Computed values

Crystal & Symmetry & Functional & Result \\
\hline
Ag5BiSe4 & C2/m & DFT (r2SCAN) & hull distance 68 meV atom⁻¹; crystal binding energy relative to isolated atoms 2.81 eV/atom; density ρ 7.68 g/cm^3; ΔH_f (incl. SOC) -0.112 eV/atom \\
CrSbSe₃ (chromium antimony triselenide) & P2₁/m, no. 11 & r2SCAN+rVV10 & NN Cr–Se separation 2.55 Å; NN Sb–Se separation 2.62 Å \\
Sc₄As₂PS & P2/m, no. 10 & DFT (r2SCAN) & average volume per atom 19.4 Å3/atom \\
C9H8N4 & P21 & r2SCAN+rVV10 & electron density-of-states effective mass 9.2 m₀; effective density of states in the conduction band at 300 K 7e+20 cm^-3; energy separation between the two lowest conduction bands 0.00 eV; hole effective mass m_h* 4.6 m₀; effective hole mass for density of states calculations 14 m₀; 300 K effective density of valence-band states N_V 1.3e+21 cm^-3 \\
gamma-brass Pt₂Zn₁₁ & - & DFT (r2SCAN) & shortest Zn–Zn distance 2.57 Å; NN Pt–Zn separation 2.61 Å \\
Pd₃VTe₄ & R3m, no. 160 & r2SCAN+rVV10 & net magnetic moment μ 0.00 μB per atom \\
Ba₂CuS₂Br₂ & I4/mmm, no. 139 & r2SCAN+rVV10 & average volume per atom 27.0 Å3/atom \\
W3MoTe2Se6 & P-6m2 & r2SCAN+rVV10 & average atomic basin volume of tungsten from Bader analysis 15.0 Å³; average atomic basin volume of molybdenum from Bader analysis 14.1 Å³; average atomic basin volume of tellurium from Bader analysis 27.8 Å³; average atomic basin volume of selenium from Bader analysis 24.6 Å³ \\